Compound & Space group & Case & Theory & Remark & Result \\
\hline
tetragonal Ta4N5 & #87 & neutral Ta vacancy, Ta chemical potential set to that of the pure element & r2SCAN & not checked against measurements & formation energy 1.90 eV \\
an N dangling bond (backed by two Si) near the interface of Si3N4 on GaN(1-100) & - & 3.1 Å into the amorphous Si3N4 from interface 1, total charge 0, reaction: N• + H2 → N-H + H & r2SCAN & one path at one site in one model; not checked against measurements & forward barrier 0.29 eV; reverse barrier 0.85 eV; reaction energy (final less initial state) -0.55 eV \\
theta-Al2O3 & #12 & N substituting for O neighboring H at an interstitial site, charge -1, spin 1/2, on the O site with 3 Al at a mean 1.83 Å, about Cs symmetry, nucleus: O with 4 Al at 1.84 to 2.00 Å, 2.38 Å from the atom with the most spin, mean of 2 alike & r²SCAN on HSE06 geometries & this charge is never the stable one; in a test radical the isotropic part was over 25% off the all-electron value & isotropic ¹⁷O hyperfine coupling a -56.6 MHz; axial ¹⁷O hyperfine coupling b (A∥ = a + 2b) -4.00 MHz \\
gaseous BCl2(iPr-amd) & - & name: dichloro(N,N'-diisopropylacetamidinato)borane & PBE0-D3(BJ)//ωB97X-D3(BJ) & not checked against measurements & vertical ionization energy 8.13 eV; adiabatic ionization energy 7.86 eV; adiabatic electron affinity 0.13 eV; anion vertical detachment energy 1.58 eV \\
monoclinic Ga2O3 & - & Ca substituting for Ga neighboring Ge substituting for Ga, charge +1, spin 1/2, on the Ga site with 4 O at a mean 1.84 Å and the Ga site with 6 O at a mean 2.00 Å, about C1 symmetry, nucleus: Ga with 6 O at 1.93 to 2.07 Å, 2.07 Å from the atom with the most spin & PBEsol on HSE06 geometries & the isotropic part lacks core polarization & isotropic ⁶⁹Ga hyperfine coupling a -37.6 MHz; axial ⁶⁹Ga hyperfine coupling b (A∥ = a + 2b) -0.30 MHz \\
SiO2(101) (α-cristobalite, 4.9 single silanols/nm²) & - & band of the symmetric Sn-N stretch of N bonded to two C and Sn (mixed with the skeletal bend at N bonded to two C and Sn; one mode per cell) at the reacting site after the step O-SiMe3* + Sn(NMe2)4 → O-Sn(NMe2)3* + SiMe3(NMe2) (earlier: SiMe3(NMe2) binds at O-H and loses NMe2 as HNMe2), in-plane cell area of 1.6 nm² & PBEsol & not checked against measurements; the product may have lower forms & infrared intensity (per cell, field normal to the surface) 1.6 km/mol \\
a-GeS2 & - & one Ne atom, at the bottleneck of one simulation cell, centered 2.69 Å from the nearest atom of the unperturbed glass, shortest guest–host contact Ne···S 2.78 Å & transition-state theory on r²SCAN+rVV10 & not checked against measurements; a learned potential made the glass; the top is approximate, as no saddle converged; uncertain by an order of magnitude or more; a real film may be far more permeable & log10 of the permeability in mol/(m s Pa) (that cell's, dilute gas, 25 °C) -16.2; log10 of the permeability in mol/(m s Pa) (that cell's, dilute gas, 200 °C) -15.2; log10 of the permeability in mol/(m s Pa) (that cell's, dilute gas, 400 °C) -14.7 \\
clean anatase TiO2(101) surface & - & F atom (bonded to B; one of 2 alike) of intact adsorbed BF3, at a coverage of 0.86/nm² & r²SCAN ΔSCF on r²SCAN+rVV10 geometries & its lab check passed, but had no case like this & core-level F 1s binding energy (from the vacuum level of the adsorbate-free surface, calibrated to one measured line) 690.94 eV \\
Ga–O bond cleavage in GaF2(H2O)-OGa(OH)2(H2O) (a cluster model of Ga2O3) by HF together with H3O⁺ in aqueous solution & - & 1 M pre-complexed etchant, +3 explicit H2O, new metal-ligand bond forms first & r²SCAN-D4/SMD//B3LYP-D4 & this method missed its lab check; includes the metal's uptake of water; the metal may hold too few waters; forms with a further bridge, which can be much lower, were left out & Gibbs energy of the product complex relative to the separated reactants (25 °C) -64.8 kJ/mol \\
N on O's site near the interface of amorphous HfO2 on amorphous In3GaZn2O8 & - & 0.5 Å into the amorphous HfO2 from interface 1, at a site bonded to 2 Hf + 1 In + 1 Zn & HISS & one site in one model; a metastable level in HSE06; the same calculation in HSE06 missed its lab check & transition level above valence band of amorphous In3GaZn2O8 (0/-1) 1.33 eV \\
4H-SiC & P63mc & Al on Si's site next to Si on C's site, in its lowest form at each charge & DD-r²SCAN & not checked against measurements & relaxation volume (charge +1, Fermi level at the valence band top) 14.9 Å³; relaxation volume (charge +1, Fermi level at the conduction band bottom) 15.4 Å³; slope of the formation energy with tensile biaxial strain in the (001) plane (charge +1, Fermi level at the valence band top) -662 meV/%; slope of the formation energy with tensile strain under uniaxial stress along [100] (charge +1, Fermi level at the valence band top) -264 meV/% \\
baddeleyite-type HfO2 & - & Sn substituting for Hf neighboring Ti substituting for Hf, charge +1, spin 1/2, about C1 symmetry, nucleus: O with 3 Hf at 2.03 to 2.15 Å, 2.72 Å from the atom with the most spin & r²SCAN on HSE06 geometries & in a test radical the isotropic part was over 25% off the all-electron value & isotropic ¹⁷O hyperfine coupling a -10.0 MHz; axial ¹⁷O hyperfine coupling b (A∥ = a + 2b) -9.49 MHz \\
Ge(111), with one Cl on each top Ge atom, after adsorbing 1.6 Cl per nm² & - & 1.25 nm² cell & r²SCAN+rVV10 & a rebuilt layer, which a real surface needn't reach; from a provisional projection & mean ICOHP of the intact back bonds to Ge before the modification (lifted surface Ge bonded to 1 Cl of the added atoms) -5.28 eV; mean ICOHP of the intact back bonds to Ge after the modification (lifted surface Ge bonded to 1 Cl of the added atoms) -4.78 eV \\
cubic Ta & #229 & W randomly substituted for Ta, N_defects/N_sites = 6.0/100 & PBEsol & - & density of states at the Fermi level 1.1 states/(eV atom) \\
gaseous SiCl2(NiPr2) & - & name: dichloro(diisopropylamido)silicon & binary-encounter-Bethe (BEB) theory on G0W0 levels//ωB97X-D3(BJ) & not checked against measurements & total electron-impact ionization cross section at 50 eV 28.3 Å²; total electron-impact ionization cross section at 70 eV 29.7 Å²; total electron-impact ionization cross section at 100 eV 28.6 Å²; total electron-impact ionization cross section at 200 eV 22.3 Å²; total electron-impact ionization cross section at 500 eV 12.8 Å²; total electron-impact ionization cross section at 1000 eV 7.72 Å² \\
lone Sn ad-atom on Pd(111) & - & - & RPBE & the same calculation in r2SCAN+rVV10 missed its lab check on metal adatoms; the slab's magnetism may be an artefact & adsorption energy from the free atom (negative if bound) -4.272 eV \\